Computed values

| compound | space group | case | method | remark | result |
|---|---|---|---|---|---|
| an isolated pair of neutral V and Zn atoms | - | lowest electronic state found, relative to the separate atoms | scalar-relativistic r2SCAN | not checked against measurements | interatomic potential at 0.25 Å 7524.8 eV; interatomic potential at 0.3 Å 4861.1 eV; interatomic potential at 0.35 Å 3319.3 eV; interatomic potential at 0.4 Å 2367.3 eV; interatomic potential at 0.45 Å 1661.2 eV; interatomic potential at 0.5 Å 1167.0 eV |
| initially bare RuAl(110), after adsorbing 8.0 Br per nm² | - | reaction 1/2 Br2(g) → Br(surface), 1.00 nm² cell | rev-vdW-DF2//r2SCAN+rVV10 | r2SCAN+rVV10 missed its lab check; r2SCAN+rVV10's magnetism here may be an artefact | average reaction energy from zero to this coverage -1.97 eV; mean reaction energy between 4.0 nm⁻² and this coverage -1.79 eV |
| H-decorated O vacancy near the interface of amorphous SiO2 on amorphous InGaZnO4 (interface model 2) | - | distance from interface 2 into the amorphous InGaZnO4: 6.4 Å | HSE06 | one site in one model; the passivant doesn't stay bonded at the defect | total spin magnetisation in charge state +3 0.00 μ_B; minimum bond length at the H atom (H–O bond), charge state +3 0.964 Å; IAO atomic charge of H for the defect in charge state +3 0.38 e |
| wurtzite AlN | P63mc | interstitial O, charge +1, 1 unpaired electron, no free-carrier scattering, 1e20 defects/cm³, averaged over directions | PBEsol (partly with r2SCAN force constants) + T-matrix and Boltzmann transport | the same calculation in r2SCAN missed its lab check on dopants that give free carriers; the defect's scattering is probably a little low; leaves out scattering by the defect's spin or reorientation | lattice thermal conductivity at 300 K with a boundary scattering length of 20 nm 27.7 W m-1 K-1; lattice thermal conductivity at 300 K with a boundary scattering length of 100 nm 56.7 W m-1 K-1; lattice thermal conductivity at 300 K with a boundary scattering length of 1000 nm 97.4 W m-1 K-1 |
| clean W(110) vs. methylated amorphous SiO2 as a proxy for SiOCH, with Si-CH3 and OH densities of 2.8 and 1.4 nm⁻² | - | initial uptake of bis(ethylcyclopentadienyl)ruthenium after the inhibitor acetylacetone (enol) (100 Pa; a layer with a one-molecule gap in each cell wherever it stays), p_precursor = 10 Pa | transition-state theory on rev-vdW-DF2//r2SCAN+rVV10 (no better than guessing on published processes) | this method missed its lab check on sticking probabilities; first steps on ideal surfaces, not a film's selectivity; one patch of a glass that a learned potential made; the limits are for a further step that takes 1 s or no time; the slab may have a lower form; this approach missed its lab check on selectivity; uptake on SiOCH may be too high; uptake on W(110) may be too high | lower bound on the base-10 logarithm of the uptake rate on W(110) relative to SiOCH at 150 °C 19.1; upper limit of log10 of the uptake rate on W(110) over that on SiOCH at 150 °C 22.0 |
| unsupported 6-cation-layer Hf0.5Zr0.5O2 (110) slab cleaved from the tetragonal P42/nmc phase | - | hkl for a 3.6 × 3.6 × 5.2 Å cell, Hf/Zr planes alternating, +1 O (peroxide) per face per 26 Å² | one-shot HSE06 on r2SCAN+rVV10 orbitals and geometries | not checked against measurements; it may have no barrier to the lower form; only metastable | surface energy per unit area (mean of both faces, relative to the crystal and free O2 at 0 K) 1.83 J/m2; energy above the monoclinic bulk (space group P21/c), with O2 referenced to the free molecule at 0 K 624.8 meV per cation; surface peroxide formation energy E_f per extra O atom (bare slab reference, O2 reservoir, negative if favorable) 0.026 eV; ΔIP vs. bare film (bulk VBM reference, mean of both surfaces) -0.20 eV |
| gas-phase dissociative electron attachment e⁻ + SnH2(iPr) → SnH2⁻ + iPr | - | - | ωB97M-V//ωB97X-D3(BJ) | not checked against measurements | thermochemical threshold at 0 K 0.25 eV |
| gaseous RuEt(CO) | - | name: carbonyl(ethyl)ruthenium | ωB97M-V//ωB97X-D3(BJ) | not checked against measurements; unsure, as CCSD(T) disagrees; a ground state's spin is unsure | adiabatic electron affinity Eea 0.69 eV; vertical detachment energy of the anion 0.75 eV |
| the reaction SiN(CH3)2* + H* → HN(CH3)2* + Si* on Si-terminated C49-TiSi2(021) (axes a < c < b) | - | - | RPBE//rev-vdW-DF2 | not checked against measurements | ΔEr (each adsorbed species calculated separately) 0.41 eV |
| +2 charged peroxide defect (self-trapped holes) in amorphous indium gallium zinc oxide (In:Ga:Zn = 4:2:3) | - | within a few Å of a VBM O site (initial bond lengths: O–Zn 1.91 Å, O–In 2.11 and 2.12 Å), EF = E_CBM, vs. defect-free film | HSE06 | a learned potential made the glass; not checked against measurements, and a related check on crystals missed; one site in one model | energy of formation for charge state +2 2.98 eV |
| CH3CH2CH2CH(ads) on CoSi2(111) with Si termination | - | - | rev-vdW-DF2 | - | net QTAIM charge on the adsorbate -0.80 e; adsorption-induced work function change at a coverage of one adsorbate per 1.12 nm² -0.36 eV; top harmonic vibrational frequency of the adsorbed species 3010 cm-1 |
| BPSG (Si28B6P4O75 model, Si:B:P = 14:3:2) | - | reaction P-O + H2O → P-OH + H-O of one molecule with one P-O bond, single typical bond, r = 1.56 Å, nearest neighbors 4 O for the attacked P and 1 P + 1 Si for the leaving O, θ = 147° at that O, molecule alongside but not yet reacted | r2SCAN+rVV10 | the glass is a bond-switching model; other bonds change too | partial charge of the attacked phosphorus from Bader analysis 3.80 e; net Bader charge on the departing O -1.60 e; QTAIM charge of the molecule's O atom -1.38 e; partial charge (Bader) on the transferred H 0.70 e |
| NiSi2 | #225 | B randomly substituted for Si, c = 2.9/100 per lattice site, or 4% relative to Si sites only | PBEsol | - | volumetric mass density 4.90 g/cc; ΔV/V0 vs. the defect-free crystal with equal site count (uncertainty ≥ 0.5 percentage points) -1.8 % |
| gas-phase reaction AlBr3(NCMe) → AlBr3 + MeCN | - | NCMe: acetonitrile | a collision-limit estimate on ωB97M-V//PBE0-D3(BJ) | not checked against measurements | log10(k∞,max/s⁻¹) at 200 °C 5.2; log10(k∞,max/s⁻¹) at 300 °C 7.4; log10(k∞,max/s⁻¹) at 400 °C 8.9 |
| ring-opening step cyclo[CCHCHCHCH]* -> CHCHCHCHC* on the Ru(10-15) surface | - | - | harmonic transition-state theory on RPBE//rev-vdW-DF2 | - | log10 of the rate constant of the forward reaction in s⁻¹ at 200 °C 4.9; log10 of the rate constant of the forward reaction in s⁻¹ at 300 °C 6.3; log10 of the rate constant of the forward reaction in s⁻¹ at 400 °C 7.3; log10 kr (s⁻¹) for the reverse reaction at 300 °C 5.0 |
| alpha-Al2O3 | #167 | substitutional nitrogen impurity at the oxygen site (NO), charge 0, spin 1/2, about C2 symmetry, nucleus: Al with 5 O at 1.86 to 2.00 Å and 1 N at 1.89 Å, 1.89 Å from the atom with the most spin, mean of 2 alike | r2SCAN on HSE06 geometries | - | quadrupole coupling constant CQ(²⁷Al) -5.77 MHz; Voronoi spin population of the atom 0.001 electrons |